Formula & Symmetry & Case & Method & Remark & Result \\
\hline
InGa₅Al₂P₂As₆ & Fmm2 & (001) biaxial strain, ε = -1.5% & DFT-r2SCAN & - & direction-averaged hole mass mh (harmonic mean) 0.185 m0; strain energy per atom 4.141 meV per atom; mean biaxial stress (tension positive) -1.920 GPa \\
KNaPH & P3m1 & +1.5% uniaxial strain along [11-20] & DFT-r2SCAN & - & direction-averaged hole mass mh (harmonic mean) 1.165 m0; strain energy per atom 0.631 meV per atom; uniaxial stress (tension positive) 0.586 GPa \\
As₂SSe₂ & C2/m & - & r2SCAN+D4 & - & direction-averaged hole mass mh (harmonic mean) 0.445 m0; optical transition energy (median) 3.160 eV \\
Cu₄Al₄Se₇S & Imm2 & - & DFT-PBEsol & - & direction-averaged hole mass mh (harmonic mean) 0.323 m0 \\
Y₄GaInN₆ & C2/m & - & MS2 & - & direction-averaged hole mass mh (harmonic mean) 0.561 m0 \\
AgGaS2 & P3m1 & +3% uniaxial strain along [11-20] & DFT-PBEsol & doubtful & direction-averaged hole mass mh (harmonic mean) 0.557 m0 \\
C₂₂H₃₂Se₄ & P1̄ & same cell size and shape as C₂₂H₃₂S₄ & r2SCAN+D3(BJ)-ATM & - & direction-averaged hole mass mh (harmonic mean) 1.404 m0 \\
RbKNaSb & P6̄m2 & - & DFT-r2SCAN & - & direction-averaged hole mass mh (harmonic mean) 0.788 m0; arithmetic mean of the Voigt and Reuss shear moduli 9.27 GPa; VRH-averaged elastic modulus E 22.96 GPa; relative energy vs. the P3̄m1 polymorph 5.12 meV per atom; isotropic Poisson ratio (VRH) 0.238 \\
NaCuCdS₂ & P3m1 & pressure: 3 GPa & TASK & doubtful & direction-averaged hole mass mh (harmonic mean) 0.473 m0 \\
cesium tetrafluoroantimonate(III) & C2 & - & DFT-HSE06 & doubtful & direction-averaged hole mass mh (harmonic mean) 3.829 m0 \\
Tl2GeSe3 & P-1 & +1.5% biaxial strain in the (001) plane & DFT-PBEsol & - & direction-averaged hole mass mh (harmonic mean) 0.570 m0; strain energy per atom 0.971 meV per atom; mean biaxial stress (tension positive) 0.411 GPa \\
C₄H₄S₂ & P2₁ & - & mTASK & doubtful & direction-averaged hole mass mh (harmonic mean) 4.565 m0 \\